Within DFT (r2SCAN), a surface Si vacancy on Si-terminated WSi₂(101) (C11b phase) (ideal bulk truncation, energetically most favorable termination) (remark: not checked against measurements; this ideal face wouldn't be stable in equilibrium; may not be converged with the cell's size) is found to have an effective formation energy (against the bulk, stoichiometric crystal at 300 °C) of 2.14 eV.